DFT results

According to r2SCAN+rVV10 shifted to the HSE06 gap, AsCl5 (space group Pmmn) has an index of refraction along a at a wavelength of 589 nm of 1.88, a nb(589 nm) of 2.01 and an index of refraction for c-polarized light (589 nm) of 1.91.